We ran RPBE ΔSCF on r²SCAN+rVV10 geometries on a Se atom (bonded to 2 H, and to Rh of the surface) of intact adsorbed H2Se on pristine Rh(111) (coverage 1.01 per nm²) (remark: not checked against measurements; at best metastable, as a reacted form is lower) and found that its Se 3d5/2 chemical shift from selenium bonded to 2 H in the free H<sub>2</sub>Se molecule, vacuum-referenced by adding the adsorbate-free surface's work function is -1.39 eV.
When a Se atom (bonded to 2 H, and to Ru of the surface) of intact adsorbed H2Se on Ru(0001) with one hcp-bound O atom per four top-layer Ru atoms (2×2 periodicity) (coverage 0.99 per nm²) is calculated with r²SCAN ΔSCF on r²SCAN+rVV10 geometries (remark: not checked against measurements; at best metastable, as a reacted form is lower), the Se 3d5/2 chemical shift from selenium bonded to 2 H in the free H<sub>2</sub>Se molecule, vacuum-referenced by adding the adsorbate-free surface's work function is -1.25 eV, the initial-state (IS) shift of the Se 3d5/2 core-electron binding energy from that of Se attached to 2 H in gaseous H<sub>2</sub>Se, corrected by adding the adsorbate-free surface's work function is 1.97 eV and the core-hole screening part of ΔE<sub>B</sub>(Se 3d5/2) relative to Se coordinated by 2 H in H<sub>2</sub>Se(g), with the adsorbate-free work function Φ added is -3.22 eV.
We ran r²SCAN ΔSCF on r²SCAN+rVV10 geometries on a Se atom (bonded to 2 C) of gaseous diethylselenium (SeEt2) (isolated molecule) (remark: its lab check passed, but lacked some of these elements) and found that its Se 3d5/2 binding energy shift relative to Se bonded to 2 H in gas-phase H<sub>2</sub>Se is -1.71 eV, its Se 3d5/2 CLS in the initial-state approximation, relative to Se bonded to 2 H in an isolated H<sub>2</sub>Se molecule is -0.80 eV and its screening term in ΔE<sub>B</sub>(Se 3d5/2) relative to Se bound to 2 H in H<sub>2</sub>Se(g) is -0.91 eV.
When a Se atom (bonded to 2 Ni and 2 Al of the surface) of reacted H2Se (split into Se (on Al and Ni) and 2 × H (on Ni)) on bare, unpassivated (110) NiAl (coverage 1.08 per nm²) is calculated with r²SCAN ΔSCF on r²SCAN+rVV10 geometries (remark: not checked against measurements; other products may be lower), the Se 3d5/2 chemical shift from selenium bonded to 2 H in the free H<sub>2</sub>Se molecule, vacuum-referenced by adding the adsorbate-free surface's work function is -3.65 eV, the initial-state (IS) shift of the Se 3d5/2 core-electron binding energy from that of Se attached to 2 H in gaseous H<sub>2</sub>Se, corrected by adding the adsorbate-free surface's work function is 0.43 eV and the core-hole screening part of ΔE<sub>B</sub>(Se 3d5/2) relative to Se coordinated by 2 H in H<sub>2</sub>Se(g), with the adsorbate-free work function Φ added is -4.08 eV.